According to LAK on r²SCAN geometries, heavily doped InAs (F-43m) with 1.56% substitution of In by Sc ([Sc] = 2.8×10²⁰ cm⁻³) (periodic array of neutral dopants, at the undoped r2SCAN+rVV10 lattice, no spin-orbit coupling) (remark: not checked against measurements) has an electron–dopant scattering potential (rms matrix element × cell volume) for states 0.45 Å⁻¹ apart and 1.25 eV from the band edge of 130 eV Å³.